Calculated properties

With PBEsol ΔSCF on r2SCAN+rVV10 geometries, we obtain for a C atom (in C6H18HfN3; bonded to 3 H and N; one of 6 alike) of reacted Hf(NMe2)4 (split into C6H18HfN3 (on Mo and O) and C2H6N (on Mo)) on Mo(110), with half a layer of O in threefold hollows (2×1) (coverage 0.89 per nm²) (remark: not checked against measurements; other products may be lower) a core-level C 1s binding-energy shift (relative to C bonded to 3 H and N in gaseous Hf(NMe2)4, a mean over 8 such atoms, after adding the adsorbate-free surface's work function) of -0.53 eV. With hybrid DFT (HSE06), we obtain for the point defect Au_Si in β-carborundum (3C polytype, charge 0, spin 3/2, about Td symmetry, nucleus: Si with 4 C at 1.89 Å, 4.36 Å from the atom with the most spin, mean of 6 alike) (remark: the isotropic part lacks core polarization) an isotropic ²⁹Si hyperfine coupling a of 0.40 MHz and an axial ²⁹Si hyperfine coupling b (A∥ = a + 2b) of -0.11 MHz. Calculations on the reaction 5 HfSi(s) + Si2Cl6(g) → 7/2 HfSi2(s) + 3/2 HfCl4(g) with r2SCAN+rVV10//rev-vdW-DF2 (remark: this method missed its lab check, putting depositions too far uphill) yield an electronic reaction energy of -1.58 eV, a reaction free energy with each gas at 1 bar (200 °C) of -2.12 eV, a reaction free energy with each gas at 1 bar (300 °C) of -2.21 eV and a reaction free energy with each gas at 1 bar (400 °C) of -2.31 eV. With DFT (r2SCAN), we obtain for an O atom (bonded to 3 In and 1 Zn; 3.08 Å from the defect) at an O vacancy (charge 0; the missing O was bonded to 1 In and 2 Zn; nearest metals Zn at 1.6 Å, Zn at 1.6 Å, In at 2.1 Å, Zn at 2.8 Å and In at 3.0 Å) in amorphous oxide with a metal composition of In:Ga:Zn = 1:1:2 (remark: such values missed their lab check; a learned potential made the glass) a quadrupole coupling C_Q of ¹⁷O of 1.42 MHz and a field-gradient asymmetry η of 0.84. Calculations on the band of the Al-N stretch of NH2 bonded to Al (one mode per cell) at the reacting site after the step N-H* + Hf(NEtMe)4 → N-Hf(NEtMe)3* + HNEtMe on AlN(10-10), with one NH2 on each top Al and one H on each top N (0.9 nm² cell) with r2SCAN+rVV10 (remark: not checked against measurements; noisy force constants; the product may have lower forms) yield an infrared intensity (per cell, field normal to the surface) of 12 km/mol. Calculations on a Si vacancy near the interface of HfO₂/SiO₂ on Si₀.₅Ge₀.₅(001) pseudomorphically strained to Si (site 7.4 Å inside Si₀.₅Ge₀.₅ from interface 1, where the upper (001) face of Si₀.₅Ge₀.₅ meets SiO₂, with 4 Si nearest neighbours) with hybrid DFT (HSE06) (remark: one site in one model; one charge is only metastable; the defect moves or rebonds away from this site; a nearby site is lower; a lower state of another sort isn't counted; its rebonding leaves an atom further out short of a bond; not converged with the cell's size; this method missed its lab check; includes rebonding) yield a vertical level above valence band of Si0.5Ge0.5 (charge +1 to 0) of 0.07 eV and a mass-weighted displacement ΔQ between the charge states (+1/0) of 25.4 amu^½ Å. With DFT (r2SCAN), we obtain for an O atom (bonded to 1 In and 3 Zn; 3.53 Å from the defect) at interstitial H (charge +1; as a hydroxyl; nearest metals Zn at 2.4 Å, Zn at 2.5 Å, In at 2.6 Å, Zn at 2.6 Å and Zn at 3.0 Å) in amorphous indium-zinc oxide (2:1 In:Zn) (remark: such values missed their lab check; a learned potential made the glass) a quadrupole coupling C_Q of ¹⁷O of 1.85 MHz and a field-gradient asymmetry η of 0.80. Calculations on the N_O-Hᵢ complex in polar orthorhombic hafnium(IV) oxide [#29] (charge +1, spin 1/2, on the O site with 3 Hf at a mean 2.10 Å, about C1 symmetry, nucleus: Hf with 6 O at 2.03 to 2.25 Å and 1 N at 2.22 Å, 2.22 Å from the atom with the most spin) with hybrid DFT (HSE06) (remark: this charge is never the stable one; the electron may be partly the host's own) yield a net spin on the atom (in its Voronoi cell) of -0.005 electrons and a net d spin on the atom (in its PAW sphere) of -0.007 electrons. Calculations on Sc in place of one Ru atom 0.2 Å below the Ru/Si-terminated CsCl-type RuSi(110) surface with rev-vdW-DF2 (remark: this method missed its lab check on pure metals) yield a substitution energy (Sc taken from solid Sc, Ru returned to solid Ru) of -0.92 eV and a segregation energy (from the like site 4.2 Å deep, negative if this site is favored) of -2.12 eV. Calculations on the Mg_Ga-Si_Ga complex in beta-gallium sesquioxide [#12] (charge +1, spin 1/2, on the Ga site with 4 O at a mean 1.84 Å and the Ga site with 6 O at a mean 2.00 Å, about C1 symmetry, nucleus: Mg with 6 O at 2.00 to 2.14 Å, part of the defect, 2.14 Å from the atom with the most spin) with hybrid DFT (HSE06) yield a net spin on the atom (in its Voronoi cell) of -0.003 electrons, a net s spin on the atom (in its PAW sphere) of -0.001 electrons and a net p spin on the atom (in its PAW sphere) of -0.001 electrons. With RPBE on r2SCAN+rVV10 geometries, we obtain for an orthorhombic (Pca2_1) Hf₀.₅Zr₀.₅O₂(001) ferroelectric capacitor with N-terminated WN(0001) electrodes at zero bias (8 cation layers, ordered cation arrangement, NiAs-type WN pseudomorphic to the film, single ferroelectric domain, abrupt junctions, P relative to centrosymmetric cubic fluorite) (remark: the same calculation in HSE06 missed its lab check; the electrode is strained by up to 7.2%; the relaxation didn't fully converge; an electrode reconstructed) an electron barrier (interface that the polarization points away from) of 1.01 eV, an electron barrier (interface that the polarization points toward) of 2.85 eV and a hole barrier (interface that the polarization points toward) of 1.34 eV. With HSE06 on r2SCAN+rVV10 geometries, we obtain for polar orthorhombic Hf₀.₅Zr₀.₅O₂ (space group Pca2₁) (film orientation (101), biaxial strain +2%, one Hf₁₆Zr₁₆O₆₄ SQS, switching path: uniform, via tetragonal) (remark: the tetragonal structure is distorted) a theoretical band gap (at the transition state) of 5.83 eV.